Crystal  Symmetry  Theory  Result
K2HgI2F2  I4/mmm  optB86b-vdW  enthalpy of formation -1.7 eV per atom
K3Sb4O10(BO3)  P-1  DFT (r2SCAN)  total magnetic moment per atom 0.0 μ_B/atom
Mg2In2SeS4  P-3m1  r2SCAN+rVV10  phonon MFP at 50% of cumulative κL at 300 K from the Boltzmann transport equation with r2SCAN 41.4 nm; direction-averaged phonon thermal conductivity of the isotopically pure crystal at 300 K from the Boltzmann transport equation with r2SCAN 6.59 W/(m·K); 4ph scattering rate Γ_4ph normalised by the total rate for heat-carrying modes at 300 K (BTE with r2SCAN force constants) 10 %; κ_lat along the highest-conductivity axis (T = 300 K, r2SCAN+rVV10) 9.0 W/(m·K)
TiSnO4  C2/m  r2SCAN+rVV10  total magnetic moment per atom 0.0 μ_B/atom